Calculated properties

Calculations on gaseous MgCp(SiH3)⁺ (doublet, cation of: (cyclopentadienyl)(silyl)magnesium) with ωB97X-D3(BJ) yield a Hirshfeld charge on the Mg atom of 0.65 e, a Hirshfeld charge on the cyclopentadienyl ligand of -0.02 e, a Hirshfeld charge on the silyl ligand of 0.37 e, a Hirshfeld spin population on the Mg atom of 0.27, a Hirshfeld spin population on the cyclopentadienyl ligand of 0.03 and a Hirshfeld spin population on the silyl ligand of 0.71.